Computed values

Compound  Space group  Method  Volume per atom [Å³ per atom]
Y4BiTe2Se  P2/m  r²SCAN+rVV10  28.2
Mn2TiSi  P4/mmm  r²SCAN  12.6
La2Pt3Zn4Ga  P-4m2  r²SCAN  19.3
Cr2Ru5Ir  Amm2  r²SCAN  13.5
SrCa2Al2Ge2  Immm  r²SCAN  25.9
MgAg5Au6  Cmmm  r²SCAN  17.3
KPbNpCl6  P-31c  r²SCAN+rVV10  32.8
Ba3Cu4As4  C2/m  r²SCAN  23.7